| formula | space group | system | functional | remark | electron-phonon resistivity at 300 K [μΩ cm] |
|---|---|---|---|---|---|
| WMo5Al2 | P-4m2, No. 115 | - | DFT (PBEsol) | - | 20.8 |
| BaAg2AlS4 | I222 | - | DFT (PBEsol) | doubtful | 172.7 |
| NbNiCu2 | Pmmn | - | DFT (PBEsol) | - | 31.2 |
| HfZrCS | P-6m2, No. 187 | - | r2SCAN meta-GGA | - | 15.8 |
| T′-lanthanum cuprate | - | (001)-plane biaxial strain: +2%, cell clamped out of plane | r2SCAN meta-GGA | - | 56.2 |
| CaPt2Zn3 | P6/mmm, No. 191 | - | r2SCAN meta-GGA | - | 9.8 |
| MoW3 | P2/m, No. 10 | - | DFT (PBEsol) | - | 5.3 |
| ScZrSnN | P-6m2, No. 187 | same cell size and shape as ScTiSnN | r2SCAN meta-GGA | - | 18.2 |